compound & space group & theory & result \\
\hline
MgHfF$_6$ & Fm-3m & hybrid DFT (HSE06) & theoretical E$_g$ (direct) 9.73 eV; bandgap calculated with spin–orbit coupling (SOC) 9.72 eV; theoretical smallest same-k valence-to-conduction gap with SOC 9.72 eV \\
MgCoMnF$_6$ & P-31c & hybrid DFT (HSE06) & theoretical E$_g$ (direct) 4.95 eV \\
C$_{18}$H$_{16}$N$_2$O$_4$ & P-1 & r2SCAN+rVV10 & theoretical E$_g$ (direct) 2.81 eV \\
CsCoMo$_2$O$_8$ & C2/m & hybrid DFT (HSE06) & theoretical E$_g$ (direct) 3.94 eV; bandgap calculated with spin–orbit coupling (SOC) 3.91 eV \\
CsGd2CuS4 & Cmcm & hybrid DFT (HSE06) & theoretical E$_g$ (direct) 1.97 eV \\
Rb$_3$KMg$_2$Sn$_2$ & Pm & DFT (r2SCAN) & theoretical E$_g$ (direct) 0.68 eV; bandgap calculated with spin–orbit coupling (SOC) 0.42 eV \\
CaYbBr$_4$ & C2/m & hybrid DFT (HSE06) & theoretical E$_g$ (direct) 3.30 eV; bandgap calculated with spin–orbit coupling (SOC) 2.67 eV; theoretical smallest same-k valence-to-conduction gap with SOC 2.67 eV \\
Rb$_3$Cr(O$_2$)$_4$ & I-42m & hybrid DFT (HSE06) & theoretical E$_g$ (direct) 3.95 eV \\